{"compound": "LiAgI2Br6", "space_group": "P-1", "method": "r2SCAN+rVV10", "cell volume per atom [Å^3/atom]": 31}
{"compound": "CuNbSe2", "space_group": "No. 186", "method": "r2SCAN", "Pugh's ductility index (B/G)": 2.18, "speed of longitudinal sound waves [km s⁻¹]": 4.97, "shear-wave speed c_s [km s⁻¹]": 2.65, "average sound velocity [km s⁻¹]": 2.96, "Debye temperature [K]": 331, "minimal lattice thermal conductivity (k_min) [W/(m K)]": 0.81}
{"compound": "N7P4Rb", "space_group": "No. 62", "method": "r2SCAN", "electron occupation of the 4p subshell per rubidium atom": 6.0, "band center ε_4p − E_VBM of occupied Rb states [eV]": -9.29, "electron occupation of the 3p subshell per phosphorus atom": 1.5, "band center ε_3p − E_VBM of occupied P states [eV]": -7.30, "electron occupation of the 2p subshell per nitrogen atom": 4.3, "band center ε_2p − E_VBM of occupied N states [eV]": -3.88}
{"compound": "CrO4Zn", "space_group": "No. 12", "method": "r2SCAN", "linear pressure coefficient of E_g [meV/GPa]": -8.7, "computed volumetric deformation potential of the energy gap [eV]": 0.96, "computed direct-gap volume deformation potential a_V [eV]": 0.96, "inverse volume compressibility [GPa]": 110}